Relaxed structures from a DFT study of interstitial H near the interface of amorphous SiO2 on β-Ga2O3(010)

They can include metastable forms and reference structures, such as a clean host or a free molecule. Learned potentials proposed many of the starting structures, and made any amorphous part.

A periodic cell (Ga64HO176Si40, charge +1), relaxed in r2SCAN:
281
Lattice="12.2476 0 0 -2.7362 11.2917 0 0 0 24.9266" pbc="T T T"
O 1.291 3.121 0.19
Si 0.039 10.156 0.203
O 9.981 2.711 0.447
O 8.84 5.108 0.363
O 7.964 10.574 0.529
Ga 0.272 4.599 0.612
Ga 6.847 5.155 0.559
Ga 9.829 6.745 0.552
O 4.675 7.194 0.622
Ga 4.336 1.218 0.71
O 5.425 4.128 0.692
Ga 2.692 6.952 0.716
O 3.781 9.812 0.744
O 6.229 1.388 0.794
O 8.465 8.088 0.829
O 2.146 0.242 0.906
O 0.966 6.235 0.945
Ga 5.484 10.326 0.971
Ga -2.469 11.251 1.043
O 0.186 8.932 1.15
O 3.588 2.335 2.042
Ga 4.35 4.076 2.1
O -0.719 4.16 2.174
O 3.2 5.485 2.16
O -1.558 6.845 2.167
O 0.022 1.288 2.308
O 7.841 3.286 2.34
O 6.928 5.973 2.278
Ga 5.586 7.234 2.299
Ga 0.335 7.476 2.29
O 6.284 8.996 2.296
Ga 2.867 9.688 2.31
O -2.316 9.859 2.302
O 1.791 11.172 2.331
Ga 7.133 1.6 2.441
Ga 1.846 1.819 2.431
Ga 9.758 3.461 2.381
O 2.356 7.904 2.362
O 8.327 0.196 2.466
Ga 8.229 9.074 2.54
O 5.324 4.038 3.722
Ga 0.274 4.362 3.739
Ga 7.178 4.601 3.725
Ga -1.116 9.971 3.744
O 2.276 0.459 3.818
Ga 11.22 0.937 3.799
O 9.988 2.28 3.803
O 1.55 3.042 3.82
O 9.214 4.838 3.755
O 0.863 6.119 3.805
Ga 2.858 6.403 3.809
Ga 9.812 6.59 3.782
O 6.099 1.368 3.928
O 4.694 7.045 3.86
O 8.523 7.901 3.92
O 0.046 8.576 3.858
O 3.923 9.741 3.857
O 7.784 10.494 3.868
Ga 4.302 0.678 3.995
Ga 5.773 10.275 3.954
O -0.039 1.131 5.332
Ga 1.786 1.766 5.332
O 3.749 2.025 5.304
O 7.711 3.226 5.312
Ga 9.69 3.483 5.333
Ga 4.376 3.803 5.307
O -0.71 4.07 5.264
O 3.14 5.167 5.303
O 6.948 5.716 5.295
O -1.47 6.763 5.331
O 2.352 7.647 5.348
O -2.081 9.753 5.329
Ga 5.742 7.095 5.384
Ga 0.37 7.384 5.375
O 6.313 8.888 5.359
Ga 8.329 9.136 5.425
Ga 2.964 9.393 5.39
O 1.715 10.748 5.438
O 8.316 0.114 5.465
Ga 7.103 1.485 5.471
O 9.952 2.217 6.777
O 1.552 2.91 6.821
Ga 0.308 4.257 6.788
Ga 7.185 4.509 6.829
O 9.194 4.744 6.79
O 0.894 6.012 6.848
O 2.287 0.375 6.871
Ga 11.193 0.881 6.856
O 6.053 1.196 6.949
O 5.339 3.917 6.888
Ga 2.91 6.261 6.895
Ga 9.757 6.516 6.855
O 4.761 6.872 6.918
O 8.545 7.897 6.852
O 0.129 8.502 6.928
O 3.942 9.575 6.93
Ga -1.066 9.885 6.875
Ga 5.791 10.15 6.927
O 7.82 10.421 6.879
Ga 4.25 0.6 7.011
Ga 1.781 1.692 8.289
O 7.715 3.079 8.292
Ga 9.72 3.325 8.302
O -0.693 3.949 8.284
O 7.074 5.679 8.348
O 8.297 0.051 8.432
O -0.018 0.991 8.37
O 3.136 5.064 8.397
O -1.495 6.633 8.397
Ga 0.354 7.234 8.438
O 2.341 7.566 8.392
O 6.309 8.821 8.388
Ga 8.318 9.078 8.368
O -2.074 9.625 8.396
Ga 7.027 1.37 8.505
O 3.749 1.958 8.457
Ga 4.428 3.753 8.547
Ga 5.8 7.004 8.472
Ga 2.938 9.324 8.468
O 1.698 10.688 8.525
O 9.301 4.557 9.724
O 10.081 2.083 9.804
O 1.429 2.754 9.806
Ga 0.258 4.16 9.825
O 8.502 7.782 9.768
Ga 11.264 0.733 9.933
Ga 7.348 4.353 9.852
O 0.889 5.873 9.895
Ga 2.881 6.259 9.93
Ga 9.71 6.375 9.897
Ga 5.788 10.137 9.872
O 7.806 10.349 9.867
O 2.251 0.164 9.977
O 6 1.168 10.024
O 5.505 4.09 10.017
O 4.769 6.863 9.97
O -0.073 8.202 10.038
O 3.937 9.589 9.978
Ga -1.095 9.681 9.958
Ga 4.193 0.593 10.071
O 7.849 3.073 11.203
Ga 1.741 1.621 11.262
Ga 9.717 3.162 11.294
O 3.475 5.03 11.31
Ga 5.289 5.724 11.348
O 2.377 7.525 11.297
Ga 8.118 8.719 11.324
O 3.582 1.837 11.422
O -0.665 3.793 11.408
O 7.219 5.69 11.369
O 9.897 9.546 11.4
O 8.159 0.099 11.494
O 6.298 9.131 11.503
O 0.049 0.791 11.6
Ga 6.986 1.532 11.566
Ga 3.059 9.174 11.574
O 9.841 6.13 11.697
Ga 0.585 7.137 11.653
O 1.604 10.377 11.789
Ga 3.439 3.489 12.179
O 1.628 3.137 12.535
Si 8.398 6.2 12.473
Si -2.259 10.735 12.506
Si 5.55 10.143 12.584
O -0.016 8.479 12.742
Si 0.28 4.102 12.765
O 0.586 5.651 12.752
O 8.115 7.728 12.845
O 9.813 2.248 12.87
O -0.715 11.036 12.892
O 5.885 1.499 12.971
O 4.137 9.531 12.977
Si 0.555 9.938 13.005
O 5.089 6.196 13.125
O 4.567 3.693 13.738
O 9.019 10.385 13.703
O 8.492 5.241 13.761
O 6.417 10.601 13.84
O -0.406 3.429 14.056
Si 5.721 2.487 14.19
Si 10.518 2.505 14.284
Si 4.544 5.339 14.336
O 7.072 3.235 14.546
O 1.109 9.989 14.531
Si 7.778 10.82 14.673
O 3.008 5.524 14.838
O 10.799 1.076 15.019
Si 8.284 4.208 14.977
O 9.583 3.338 15.294
O 5.118 1.726 15.455
O 5.518 5.356 15.593
O 1.343 7.507 15.624
Si 1.312 9.124 15.89
O 7.685 9.869 15.959
Si 2.361 6.327 16.108
O 7.945 4.938 16.368
O 7.002 7.345 16.397
O 2.719 9.536 16.572
Si 6.631 5.814 16.671
O 3.628 7.08 16.807
O 5.225 9.236 16.782
Si 6.789 8.865 16.852
Si 4.669 1.908 16.982
O 0.204 9.492 17.014
O 3.139 1.4 17.054
O 1.641 5.284 17.147
Si 3.836 8.622 17.293
O 4.758 3.466 17.42
O 5.59 1.067 18.017
O 6.155 5.495 18.192
O 0.823 1.866 18.252
Si 2.331 1.348 18.449
O 10.526 2.159 18.382
O 7.187 8.932 18.403
O 8.792 10.976 18.404
O 7.969 1.959 18.575
Si 0.031 9.664 18.617
O -0.544 5.367 18.736
Si 1.071 5.462 18.676
Si 5.299 4.241 18.751
Si 11.741 1.222 18.871
O 3.692 8.562 18.916
O -1.096 8.603 19.048
O -0.476 11.139 18.998
O 1.554 6.945 19.062
Si 6.518 1.631 19.224
Si 9.26 2.655 19.251
O 9.371 4.26 19.392
Si 7.94 9.961 19.354
O 3.096 2.29 19.507
O 1.353 9.445 19.533
O 6.032 3.122 19.682
O 4.093 4.766 19.685
Si 2.338 8.174 19.735
O 1.589 4.405 19.809
Si 10.533 5.287 19.855
O 9.781 6.689 20.082
Si 2.984 3.72 20.261
Si 10.198 8.225 20.273
O 8.884 9.126 20.34
O 6.94 10.811 20.304
O 6.472 0.557 20.442
O 11.696 1.156 20.513
O 9.292 2.079 20.771
Si 10.215 0.807 21.157
O -0.985 4.95 21.284
O 2.596 7.764 21.273
O -1.307 8.502 21.691
O 4.266 0.833 21.843
O 3.253 3.364 21.824
Si 5.768 0.231 21.87
O 3.137 9.982 22.376
O 10.156 0.517 22.702
Si 3.488 1.984 22.698
O -0.041 2.992 22.744
Si 11.2 4.255 22.718
Si 3.14 8.362 22.675
O 9.641 3.782 22.916
O 4.673 7.788 22.867
O 6.573 1.088 22.988
O 1.993 1.432 23.036
Si -1.811 8.699 23.193
O 8.838 9.146 23.302
Si 0.843 2.195 23.835
O -0.985 9.901 23.906
O -1.68 7.342 23.999
O 2.379 7.851 24.006
O 4.182 2.224 24.114
O -0.815 4.984 24.142
O 6.706 6.412 24.123
Si 5.549 7.502 24.163
O 7.622 3.102 24.293
Ga 10.248 0.999 24.404
Si 7.148 1.55 24.372
Si 9.112 3.73 24.417
O 6.317 8.991 24.447
O -0.126 1.041 24.482
Si 7.94 9.138 24.611
O 1.5 10.771 24.62
O 8.43 0.578 24.76
H 2.338 10.251 24.774

A periodic cell (Ga64HO176Si40, charge +1), relaxed in r2SCAN:
281
Lattice="12.2476 0 0 -2.7362 11.2917 0 0 0 24.9266" pbc="T T T"
O 1.227 3.101 0.105
O 9.946 2.734 0.43
O 8.783 5.152 0.352
Ga 6.751 5.082 0.546
Ga 9.791 6.763 0.506
O 7.653 10.53 0.537
Ga 0.222 4.542 0.563
O 3.846 9.756 0.747
Ga 4.095 1.002 0.754
O 6.097 1.382 0.817
O 5.219 4.222 0.75
O 4.592 7.112 0.778
O 8.398 8.079 0.777
O 1.121 6.11 0.877
O 2.225 0.637 1.012
O 0.441 8.759 0.978
Ga 5.545 10.37 0.964
Ga -2.19 11.25 1.022
Ga 2.882 6.43 1.2
O -1.51 6.824 2.086
O -0.72 4.141 2.16
Ga 0.397 7.426 2.249
O -2.244 9.806 2.184
O -0.005 1.219 2.308
O 3.762 2.167 2.337
Ga 4.457 3.873 2.301
O 6.933 5.899 2.281
O 6.288 8.963 2.308
Ga 2.897 9.559 2.308
Ga 7.086 1.559 2.414
O 7.821 3.249 2.354
Ga 9.746 3.43 2.386
Ga 5.672 7.211 2.402
O 1.777 10.983 2.369
O 8.317 0.186 2.482
Ga 1.872 1.782 2.471
O 3.157 5.169 2.499
O 2.428 7.742 2.484
Ga 8.249 9.109 2.48
Ga 0.273 4.318 3.736
O 9.237 4.832 3.732
Ga 9.85 6.585 3.722
Ga -1.089 9.947 3.707
Ga 11.225 0.914 3.788
O 9.998 2.27 3.817
O 1.536 2.994 3.844
Ga 7.237 4.577 3.78
O 0.859 6.078 3.819
O 8.566 7.903 3.842
O 0.052 8.532 3.79
O 7.804 10.461 3.842
O 2.27 0.417 3.882
Ga 4.293 0.681 3.932
O 6.105 1.322 3.929
O 5.407 4.007 3.884
O 4.724 6.95 3.923
O 3.955 9.653 3.856
Ga 5.779 10.242 3.947
Ga 2.872 6.342 4.013
O -0.054 1.105 5.34
O 7.744 3.209 5.332
O -0.701 4.056 5.276
O 7.016 5.72 5.344
O -1.471 6.75 5.301
O -2.066 9.719 5.288
Ga 1.779 1.719 5.361
O 3.76 1.991 5.368
Ga 9.716 3.451 5.356
Ga 4.391 3.756 5.423
O 3.14 5.112 5.445
Ga 5.777 7.067 5.443
Ga 0.359 7.365 5.361
O 2.348 7.634 5.402
O 6.338 8.858 5.354
Ga 8.345 9.111 5.388
Ga 2.967 9.394 5.388
O 1.726 10.743 5.42
O 8.333 0.088 5.453
Ga 7.122 1.465 5.453
O 9.955 2.2 6.805
O 1.548 2.885 6.837
Ga 0.321 4.242 6.799
O 9.22 4.728 6.805
Ga 9.764 6.505 6.835
O 8.557 7.888 6.83
Ga -1.067 9.877 6.846
O 2.283 0.36 6.885
Ga 11.193 0.864 6.865
O 6.074 1.197 6.936
Ga 7.217 4.497 6.87
O 0.89 6.003 6.872
O 0.122 8.49 6.903
O 3.956 9.559 6.925
Ga 5.804 10.138 6.921
O 7.83 10.402 6.866
Ga 4.258 0.612 6.969
O 5.37 3.917 6.974
Ga 2.913 6.257 6.986
O 4.773 6.855 6.96
Ga 1.784 1.673 8.31
O 7.73 3.085 8.318
Ga 9.735 3.325 8.322
O -0.683 3.95 8.299
Ga 8.325 9.075 8.348
O 8.307 0.05 8.42
O -0.023 0.989 8.382
O 7.099 5.683 8.383
O -1.5 6.636 8.386
Ga 0.345 7.236 8.431
O 2.341 7.573 8.413
O 6.319 8.819 8.388
O -2.073 9.626 8.372
Ga 7.039 1.372 8.493
O 3.758 1.961 8.469
O 3.135 5.058 8.467
Ga 5.82 7.004 8.504
Ga 2.944 9.336 8.461
O 1.709 10.702 8.504
Ga 4.433 3.751 8.614
O 9.318 4.563 9.745
O 10.077 2.089 9.823
O 1.438 2.763 9.814
Ga 0.27 4.169 9.836
O 8.507 7.792 9.759
Ga 11.257 0.739 9.938
Ga 7.362 4.364 9.882
O 0.881 5.89 9.916
Ga 9.713 6.385 9.893
Ga -1.097 9.697 9.934
Ga 5.794 10.145 9.867
O 7.806 10.353 9.861
O 2.248 0.183 9.959
Ga 4.199 0.613 10.041
O 6.01 1.185 10.015
Ga 2.882 6.277 9.974
O 4.776 6.882 9.991
O -0.074 8.221 10.015
O 3.942 9.6 9.972
O 5.516 4.105 10.073
O 7.858 3.091 11.228
Ga 1.75 1.631 11.271
Ga 9.728 3.18 11.307
O 3.479 5.061 11.345
O 2.369 7.551 11.315
Ga 8.118 8.738 11.309
O 3.593 1.852 11.413
O -0.652 3.806 11.421
Ga 5.305 5.748 11.365
O 7.238 5.713 11.386
O 9.894 9.573 11.38
O 8.168 0.118 11.483
O 6.297 9.144 11.503
O 0.041 0.818 11.592
Ga 6.99 1.547 11.56
Ga 0.571 7.148 11.641
Ga 3.064 9.198 11.57
O 9.858 6.16 11.699
O 1.602 10.396 11.758
Ga 3.45 3.501 12.174
O 1.64 3.15 12.543
Si 8.418 6.233 12.482
Si -2.264 10.76 12.485
Si 5.556 10.167 12.578
O -0.049 8.507 12.699
Si 0.295 4.122 12.773
O 0.594 5.673 12.759
O 8.133 7.764 12.841
O -0.717 11.075 12.848
O 9.818 2.287 12.892
O 5.9 1.523 12.976
O 4.137 9.569 12.975
Si 0.538 9.959 12.957
O 5.097 6.271 13.121
O 4.607 3.748 13.701
O 9.032 10.419 13.697
O 8.507 5.283 13.78
O 6.43 10.636 13.826
O -0.39 3.461 14.072
Si 5.735 2.532 14.177
Si 10.529 2.547 14.302
Si 4.551 5.388 14.311
O 1.072 10.003 14.484
O 7.091 3.261 14.555
Si 7.79 10.863 14.659
O 3.001 5.528 14.788
O 10.811 1.113 15.024
Si 8.294 4.244 14.991
O 9.599 3.383 15.315
O 5.075 1.809 15.436
O 5.524 5.421 15.57
O 1.298 7.504 15.579
Si 1.257 9.125 15.832
O 7.703 9.917 15.948
Si 2.332 6.328 16.049
O 7.931 4.969 16.381
O 7.049 7.397 16.4
O 2.668 9.559 16.488
O 5.193 9.243 16.572
Si 6.631 5.875 16.655
O 3.599 7.101 16.722
Si 6.755 8.922 16.792
O 0.139 9.495 16.948
Si 4.632 1.999 16.961
O 3.111 1.475 17.052
O 1.641 5.268 17.094
Si 3.82 8.655 17.151
O 4.707 3.557 17.412
O 5.578 1.161 17.975
O 6.111 5.595 18.169
O 0.819 1.888 18.314
O 10.541 2.133 18.382
O 6.998 9.069 18.367
Si 2.336 1.387 18.465
O 7.988 1.984 18.513
Si -0.023 9.679 18.55
O 8.798 10.96 18.458
Si 1.096 5.458 18.633
Si 5.282 4.329 18.732
O -0.517 5.365 18.724
O 3.707 8.629 18.776
Si 11.746 1.211 18.915
O 1.587 6.955 18.96
O -1.169 8.648 19.005
O -0.474 11.162 18.964
Si 6.528 1.728 19.158
Si 9.271 2.659 19.22
O 9.388 4.264 19.331
O 1.328 9.451 19.415
Si 7.858 9.973 19.354
O 3.12 2.314 19.526
O 6.087 3.228 19.613
Si 2.356 8.218 19.575
O 4.106 4.802 19.729
O 1.615 4.432 19.791
Si 10.556 5.261 19.834
O 9.818 6.661 20.078
Si 10.132 8.222 20.222
Si 2.998 3.743 20.288
O 8.743 9.004 20.27
O 6.914 10.83 20.348
O 6.466 0.702 20.403
O 11.676 1.157 20.555
O 9.277 2.11 20.75
O 2.666 7.848 21.107
Si 10.182 0.838 21.188
O -1 4.859 21.266
O -1.402 8.571 21.633
Si 5.772 0.387 21.825
O 4.236 0.88 21.84
O 3.233 3.387 21.859
O 3.254 10.118 22.22
Si 2.929 8.564 22.51
O 10.075 0.566 22.734
Si 3.425 1.987 22.737
Si 11.109 4.215 22.721
O -0.252 2.868 22.814
O 1.905 1.43 22.945
O 9.524 3.841 22.926
O 6.533 1.244 22.968
O 4.166 7.733 23.189
Si -1.813 8.757 23.163
O 8.889 9.331 23.387
O 1.635 8.4 23.49
Si 0.762 2.111 23.823
O -0.719 9.783 23.816
O -1.763 7.364 23.927
O -0.842 5.013 24.102
O 6.436 6.285 24.082
O 4.069 2.14 24.186
Si 5.344 7.433 24.225
O 6.237 8.85 24.314
Si 7.022 1.614 24.418
O 7.506 3.189 24.403
Si 9.035 3.758 24.437
O -0.145 0.887 24.493
Ga 10.2 0.971 24.459
Si 0.715 9.337 24.465
Si 7.836 9.136 24.575
O 1.704 10.68 24.596
O 8.326 0.665 24.771
H 2.639 10.371 24.885

A periodic cell (Ga64HO176Si40, charge +1), relaxed in r2SCAN:
281
Lattice="12.2476 0 0 -2.7362 11.2917 0 0 0 24.9266" pbc="T T T"
O 1.233 3.097 0.113
H 3.199 10.229 0.206
O 8.777 5.149 0.35
O 9.946 2.728 0.431
Ga 6.756 5.092 0.542
Ga 9.797 6.752 0.49
O 7.659 10.53 0.539
Ga 0.221 4.528 0.573
Ga 4.102 0.959 0.69
O 6.113 1.373 0.823
O 5.213 4.256 0.75
O 4.583 7.129 0.788
O 8.4 8.075 0.778
O 3.863 9.751 0.799
O 1.126 6.094 0.878
O 2.23 0.646 1.01
O 0.541 8.771 1.004
Ga 5.63 10.385 0.98
Ga -2.165 11.23 1.006
Ga 2.891 6.389 1.202
O -1.506 6.821 2.074
O -0.719 4.132 2.168
Ga 0.398 7.415 2.234
O -2.228 9.792 2.181
O 0.004 1.198 2.3
O 3.784 2.139 2.33
Ga 4.466 3.845 2.295
O 6.944 5.902 2.281
O 6.28 8.962 2.297
Ga 7.083 1.557 2.422
O 7.826 3.242 2.358
Ga 9.75 3.419 2.392
Ga 5.674 7.201 2.406
Ga 2.811 9.516 2.37
O 1.778 10.972 2.399
O 8.312 0.178 2.494
Ga 1.889 1.774 2.466
O 3.16 5.138 2.508
O 2.45 7.698 2.501
Ga 8.265 9.1 2.481
Ga 0.28 4.305 3.74
O 9.244 4.825 3.732
Ga 9.858 6.576 3.715
Ga -1.073 9.94 3.703
Ga 11.237 0.903 3.781
O 10.005 2.257 3.82
O 1.542 2.981 3.842
Ga 7.244 4.572 3.78
O 0.863 6.065 3.822
O 8.569 7.891 3.84
O 0.07 8.522 3.785
O 7.807 10.45 3.836
O 2.276 0.41 3.887
Ga 4.299 0.69 3.937
O 6.115 1.315 3.94
O 5.417 3.998 3.88
O 4.734 6.934 3.928
O 3.952 9.63 3.857
Ga 2.879 6.323 4.017
Ga 5.776 10.229 3.956
O -0.049 1.093 5.339
O 7.754 3.201 5.335
O -0.695 4.045 5.28
O 7.025 5.711 5.346
O -1.466 6.743 5.295
O -2.056 9.708 5.282
Ga 1.784 1.709 5.361
O 3.767 1.987 5.372
Ga 9.724 3.44 5.36
Ga 4.403 3.749 5.423
Ga 5.786 7.056 5.447
Ga 0.367 7.353 5.359
O 2.357 7.623 5.406
O 6.343 8.849 5.351
Ga 8.353 9.103 5.386
Ga 2.972 9.386 5.404
O 1.736 10.739 5.428
O 8.335 0.075 5.457
Ga 7.13 1.459 5.463
O 3.148 5.101 5.45
O 9.96 2.19 6.809
O 1.553 2.874 6.838
Ga 0.328 4.234 6.802
O 9.229 4.721 6.807
Ga 9.772 6.497 6.832
O 8.564 7.881 6.828
Ga -1.06 9.868 6.843
O 2.29 0.352 6.886
Ga 11.201 0.856 6.866
O 6.082 1.19 6.944
Ga 7.227 4.489 6.873
O 0.897 5.994 6.874
O 0.129 8.48 6.9
O 3.966 9.551 6.934
Ga 5.813 10.13 6.928
O 7.837 10.393 6.864
Ga 4.265 0.605 6.976
O 5.38 3.911 6.975
Ga 2.92 6.251 6.989
O 4.781 6.848 6.962
Ga 1.792 1.664 8.312
O 7.738 3.079 8.321
Ga 9.743 3.318 8.325
O -0.677 3.943 8.301
Ga 8.334 9.067 8.348
O 8.316 0.045 8.425
O -0.016 0.981 8.382
O 7.109 5.678 8.385
O -1.494 6.63 8.384
Ga 0.352 7.229 8.431
O 2.348 7.567 8.415
O 6.329 8.813 8.389
O -2.065 9.618 8.37
Ga 7.047 1.366 8.501
O 3.765 1.954 8.471
O 3.143 5.051 8.469
Ga 5.828 6.997 8.507
Ga 2.951 9.329 8.47
O 1.716 10.694 8.511
Ga 4.441 3.744 8.615
O 9.326 4.558 9.747
O 10.084 2.083 9.826
O 1.445 2.757 9.814
Ga 0.277 4.164 9.838
O 8.515 7.787 9.76
Ga 11.265 0.734 9.939
Ga 7.37 4.359 9.885
O 0.888 5.885 9.916
Ga 9.722 6.379 9.893
Ga -1.089 9.693 9.933
Ga 5.803 10.14 9.872
O 7.815 10.346 9.862
O 2.256 0.178 9.961
Ga 4.207 0.605 10.049
O 6.018 1.179 10.021
Ga 2.889 6.271 9.976
O 4.784 6.877 9.992
O -0.068 8.215 10.015
O 3.952 9.595 9.978
O 5.524 4.101 10.074
O 7.866 3.086 11.231
Ga 1.757 1.628 11.272
Ga 9.736 3.175 11.31
O 3.487 5.056 11.345
O 2.376 7.548 11.315
Ga 8.128 8.734 11.311
O 3.599 1.849 11.415
O -0.645 3.803 11.423
Ga 5.312 5.744 11.367
O 7.245 5.708 11.389
O 9.903 9.569 11.38
O 8.177 0.114 11.488
O 6.307 9.141 11.508
O 0.048 0.814 11.592
Ga 6.997 1.543 11.566
Ga 0.578 7.147 11.643
Ga 3.074 9.193 11.576
O 9.867 6.157 11.698
O 1.612 10.395 11.759
Ga 3.457 3.498 12.178
O 1.647 3.148 12.545
Si 8.428 6.229 12.484
Si -2.255 10.756 12.485
Si 5.566 10.163 12.583
O -0.037 8.507 12.702
Si 0.302 4.12 12.775
O 0.601 5.671 12.759
O 8.142 7.759 12.843
O -0.708 11.074 12.848
O 9.827 2.282 12.895
O 5.904 1.524 12.979
O 4.146 9.565 12.98
Si 0.549 9.96 12.96
O 5.1 6.273 13.12
O 4.614 3.75 13.703
O 9.041 10.415 13.697
O 8.52 5.28 13.781
O 6.44 10.633 13.831
O -0.383 3.461 14.073
Si 5.742 2.534 14.18
Si 10.538 2.544 14.304
Si 4.557 5.391 14.312
O 1.083 10.01 14.487
O 7.1 3.261 14.553
Si 7.802 10.861 14.662
O 3.008 5.532 14.794
O 10.824 1.11 15.025
Si 8.303 4.241 14.993
O 9.606 3.377 15.318
O 5.083 1.813 15.439
O 5.536 5.426 15.567
O 1.31 7.514 15.58
Si 1.272 9.135 15.837
O 7.719 9.915 15.95
Si 2.339 6.336 16.052
O 7.939 4.966 16.382
O 7.067 7.397 16.398
O 2.686 9.566 16.487
O 5.211 9.243 16.579
Si 6.642 5.877 16.654
O 3.609 7.106 16.724
Si 6.774 8.921 16.796
Si 4.641 2.009 16.964
O 0.157 9.507 16.956
O 3.119 1.483 17.055
O 1.639 5.281 17.097
Si 3.835 8.659 17.154
O 4.713 3.568 17.409
O 5.59 1.176 17.978
O 6.119 5.604 18.168
O 0.824 1.902 18.309
O 10.548 2.171 18.388
O 7.025 9.065 18.37
O 8.793 10.987 18.445
Si 2.341 1.401 18.465
O 7.993 2.022 18.517
Si 1.096 5.481 18.636
Si -0.002 9.696 18.558
Si 5.282 4.342 18.731
O -0.516 5.397 18.739
O 3.724 8.635 18.778
Si 11.747 1.234 18.911
O 1.595 6.978 18.953
O -1.141 8.66 19.023
O -0.465 11.177 18.968
Si 6.536 1.749 19.163
Si 9.277 2.692 19.228
O 9.393 4.297 19.355
O 1.353 9.474 19.419
Si 7.872 9.989 19.351
O 3.121 2.335 19.523
O 6.082 3.244 19.62
Si 2.371 8.232 19.579
O 4.104 4.822 19.72
O 1.614 4.452 19.792
Si 10.567 5.289 19.859
O 9.843 6.694 20.128
Si 10.161 8.257 20.249
Si 2.998 3.763 20.285
O 8.771 9.041 20.275
O 6.917 10.843 20.338
O 6.481 0.721 20.404
O 11.678 1.171 20.552
O 9.283 2.126 20.752
O 2.675 7.851 21.109
Si 10.184 0.85 21.181
O -0.985 4.867 21.283
O -1.375 8.634 21.655
Si 5.778 0.4 21.825
O 4.251 0.913 21.829
O 3.23 3.411 21.855
O 3.263 10.129 22.199
Si 2.899 8.588 22.51
O 10.073 0.571 22.727
Si 3.439 2.013 22.735
Si 11.112 4.218 22.733
O -0.247 2.872 22.828
O 1.922 1.441 22.946
O 9.526 3.838 22.928
O 6.552 1.248 22.966
O 4.137 7.768 23.22
Si -1.807 8.766 23.187
O 8.88 9.329 23.386
O 1.592 8.44 23.462
Si 0.775 2.11 23.826
O 10.446 7.336 23.886
O -0.762 9.772 23.924
O -0.857 5.005 24.126
O 6.427 6.304 24.081
O 4.083 2.187 24.181
Si 5.328 7.443 24.23
O 6.223 8.865 24.342
Ga 10.217 0.981 24.446
Si 7.027 1.612 24.42
O 7.51 3.185 24.41
Si 9.037 3.755 24.438
O -0.134 0.881 24.487
Si 0.759 9.424 24.494
Si 7.837 9.129 24.576
O 1.719 10.717 24.594
O 8.332 0.65 24.77
